Q: What does HSEsol give for an isolated sheet of MnTa2F12 in P-1 (2 layers)?
A: The IP is 9.03 eV.

Q: What does PBEsol+D3(BJ) give for the MgHg2Te3 (010) surface in Imm2 (6.9 Å film)?
A: The IP is 5.43 eV.

Q: What does HSE06 give for the Ga4AlAsSb4 (010) surface in Cm (4.3 Å film)?
A: The IP is 5.35 eV.

Task: estimate the LDA result for an antimony-for-lead substitution in a sheet of CaPb2O2Cl2 (1 in 10) (remark: doubtful).
Answer: IP 4.40 eV

Task: estimate the PBEsol result for the HfTeH2 (11-20) surface in R3m (8.9 Å film).
Answer: IP 4.64 eV

Q: What does LDA give for the Cd3Zn3S4Se2 (100) surface in C2 (6.0 Å film)?
A: The IP is 5.98 eV.

Task: estimate the HISS result for a sheet of LaBrI2.
Answer: IP 7.28 eV

Q: What does r²SCAN give for the Zn2SeTe (010) surface in Cm (10.4 Å film)?
A: The IP is 5.65 eV.

Task: estimate the r²SCAN result for a slab cut parallel to the (11-20) plane of MgZn2P2 (about 8 Å thick (on the ordered crystal's own axes), with Cd for the outermost Zn).
Answer: IP 4.47 eV

Task: estimate the TPSS result for the tetragonal NaBH4 (001) surface in P42/nmc (11.6 Å film).
Answer: IP 7.07 eV

Q: What does r2SCAN+rVV10 give for the (11-20) surface of SrFeO6I in P312 (7.8 Å film) (remark: not the ground state)?
A: The IP is 6.38 eV.

Q: What does r²SCAN give for the MgAuP (11-20) surface in P3m1 (4.1 Å film)?
A: The IP is 5.23 eV.

Q: What does LDA give for the (100) surface of Ba2CdSb2 in Cmc21 (7.3 Å film)?
A: The IP is 3.71 eV.

Task: estimate the rVV10 result for an isolated sheet of CoTeI in C2/m (2 layers).
Answer: IP 4.91 eV

Q: What does PBEsol give for the (100) surface of Li2PbGeSe4 in I-42m (10.3 Å film)?
A: The IP is 5.77 eV.

Q: What does r²SCAN give for an isolated sheet of NaAlP2Se6?
A: The IP is 6.45 eV.

Q: What does HSE06 give for the CdGa2HfO6 (10-10) surface in P-3m1 (5.9 Å film)?
A: The IP is 6.71 eV.

Task: estimate the HISS result for the Cs2K2OsO4 (010) surface in C2/m (6.4 Å film).
Answer: IP 2.75 eV

Q: What does PBEsol give for the InAl2BAs4 (11-20) surface in R3m (7.9 Å film)?
A: The IP is 5.02 eV.

Task: estimate the TASK result for the CaWO4 (100) surface in I41/amd (3.7 Å film).
Answer: IP 7.74 eV

Q: What does HISS+SOC give for the Ca2LaSbO6 (001) surface in P21/c (16.5 Å film) (remark: doubtful: the cells may differ in a second way, such as a distortion that only some of them made, so their differences needn't come from the stated change)?
A: The IP is 5.95 eV.

Q: What does r2SCAN+D3(BJ) give for the InGa3Al2N6 (100) surface in C2 (4.8 Å film)?
A: The IP is 5.73 eV.

Task: estimate the WC result for the Pb3SSe2 (100) surface in P21/m (14.8 Å film).
Answer: IP 4.77 eV

Q: What does BEEF-vdW give for the BeZn2SeTe2 (11-20) surface in P3m1 (6.1 Å film)?
A: The IP is 5.76 eV.

Q: What does HISS give for the In2Al3P4Sb (010) surface in Cm (6.1 Å film)?
A: The IP is 6.04 eV.

Task: estimate the r²SCAN result for the In2GaAlTe4 (100) surface in I-42m (4.1 Å film).
Answer: IP 5.35 eV

Task: estimate the rVV10 result for a sheet of InSbTe3 in Pnma (3 layers).
Answer: IP 5.10 eV

Task: estimate the WC result for a slab cut parallel to the (11-20) plane of BaAlSnH (about 11 Å thick (on the ordered crystal's own axes), with Cl for the outermost H).
Answer: IP 3.97 eV

Task: estimate the HSEsol result for the GaAl4N5 (100) surface in I-4 (7.0 Å film).
Answer: IP 6.50 eV

Q: What does HISS give for the (010) surface of Y3Sc2AlN6 in C2/m (9.8 Å film)?
A: The IP is 3.70 eV.

Q: What does r2SCAN+rVV10 give for the CdHgTe2 (11-20) surface in P3m1 (4.6 Å film)?
A: The IP is 5.56 eV.

Q: What does rev-vdW-DF2 give for the double perovskite Sr2YSbO6 (010) surface (11.7 Å film)?
A: The IP is 5.93 eV.